First-principles data

[r2SCAN] YCu3Te3 (No. 148): net magnetic moment μ = 0.0 μB/atom
[r2SCAN] ordered Mg0.5Zn0.5Cl2 (No. 110): net magnetic moment μ = 0.0 μB/atom
[r2SCAN+rVV10] Ti3Ag (No. 221): net magnetic moment μ = 0.8 μB/atom
[r2SCAN] Lu3Sc4MgIr8 (No. 47): net magnetic moment μ = 0.0 μB/atom